With DFT (PBEsol), we obtain for Sn-substituted Pca2₁ Hf0.5Zr0.5O2, 6.25% of cation sites (film orientation (111), biaxial strain 0%, one Hf15Zr15Sn2O64 SQS, switching path: uniform, via tetragonal) (remark: not checked against measurements) a switching barrier of 54.4 meV per formula unit, an energy of the reversed state relative to the start, with the dopants left in place of 1.0 meV per formula unit and a spontaneous polarization (half the charge switched along c) of 52.8 μC/cm².
With r2SCAN meta-GGA, we obtain for polar orthorhombic (Pca21) HfO2 with Y on 6.25% of the cation sites and compensating vacancies on 1.56% of the O sites ((001) film at -2% biaxial strain, one quasi-random Hf30Y2O63 cell, uniform polarization reversal with oxygen crossing the cation planes, through Pbcm) (remark: not checked against measurements) a switching barrier of 156.2 meV per formula unit, an energy of the reversed state relative to the start, with the dopants left in place of 2.7 meV per formula unit and a spontaneous polarization (half the charge switched along c) of 67.5 μC/cm².
Calculations on wurtzite ZnO with Li on 4.17% of the cation sites and B on 4.17% of the cation sites (stress-free, one quasi-random Zn44Li2B2O48 cell, lowest unconstrained path found for polarization reversal in 48 formula units) with DFT-LDA (remark: not checked against measurements) yield a switching barrier of 62.0 meV per formula unit.
With HSE06 on r²SCAN+rVV10 geometries, we obtain for Sb-substituted wurtzite AlN (4.17% cation-site substitution) (cell relaxed to zero stress, single Al46Sb2N48 SQS, lowest-energy polarization inversion path found with no imposed uniformity, 48 f.u.) (remark: not checked against measurements; may not be the barrier out of the starting state; the saddle is unconfirmed) a switching barrier of 85.0 meV per formula unit.
With r²SCAN+rVV10, we obtain for Li/Hf co-substituted wurtzite GaN with cation-site fractions of 12.5% Li and 25% Hf (stress-free, single Ga30Hf12Li6N48 special quasirandom structure, collective polarization reversal through the hexagonal-BN-like intermediate) (remark: not checked against measurements) a switching barrier of 145.9 meV per formula unit, an energy of the reversed state relative to the start, with the dopants left in place of -2.5 meV per formula unit and a spontaneous polarization (half the charge switched along c) of 110.7 μC/cm².
With r2SCAN meta-GGA, we obtain for ZrO2 (polar orthorhombic Pca2₁) doped with La on 6.25% of the cation sublattice and charge-balanced by vacancies on 1.56% of O sites ((001) film under -3% biaxial strain, one quasirandom Zr30La2O63 supercell, lowest of the unconstrained polarization-reversal paths found, 32 f.u. reversed) (remark: not checked against measurements; the path passes a structure below both polar states) a switching barrier of 23.8 meV per formula unit.
Calculations on polar orthorhombic (Pca21) Hf0.5Zr0.5O2 with La on 6.25% of the cation sites and Cl on 3.12% of the anion sites (stress-free, one quasi-random Hf15Zr15La2O62Cl2 cell, uniform polarization reversal with oxygen crossing the cation planes, through Pbcm) with r2SCAN meta-GGA (remark: not checked against measurements) yield a switching barrier of 112.9 meV per formula unit, an energy of the reversed state relative to the start, with the dopants left in place of 11.1 meV per formula unit and a spontaneous polarization (half the charge switched along c) of 60.6 μC/cm².
Calculations on wurtzite GaN with Ca on 16.7% of the cation sites and Sn on 16.7% of the cation sites (stress-free, one quasi-random Ga32Ca8Sn8N48 cell, lowest unconstrained path found for polarization reversal in 48 formula units) with r²SCAN+rVV10 (remark: not checked against measurements) yield a switching barrier of 80.5 meV per formula unit.